1. (01-15)-oriented rhombohedral MoB2 surface: r²SCAN+rVV10 surface energy 3.2 J/m²
2. CsYSe4 (P4/nbm), (001) surface: r²SCAN surface energy 0.3 J/m²
3. (010)-oriented AgZn2GaO4 surface (No. 31): r²SCAN surface energy 0.9 J/m²
4. (001)-oriented ScTi7Al24 surface (No. 123): r²SCAN surface energy 1.8 J/m²
5. (112)-oriented Mg2Pt2Ga surface (No. 71): r²SCAN surface energy 1.1 J/m²
6. (110)-oriented LaIrGe3 surface (No. 107): r²SCAN surface energy 1.2 J/m²
7. (013)-oriented Pd4GeSb surface (No. 62): r²SCAN surface energy 1.0 J/m²
8. (210)-oriented Ta3Ga2N surface (No. 213): r²SCAN surface energy 2.1 J/m²
9. (100)-oriented MgIr4B4 surface (No. 86): r²SCAN (remark: perhaps lowered by a distortion) surface energy 1.4 J/m²
10. (21-30)-oriented HoNiAl surface (No. 189), no spin: r²SCAN surface energy 1.6 J/m²
11. (105)-oriented α-ThSi2-type LaSi2 surface (No. 141): r²SCAN surface energy 0.8 J/m²
12. (100)-oriented Sr2GeS4 surface (No. 40): r²SCAN surface energy 0.5 J/m²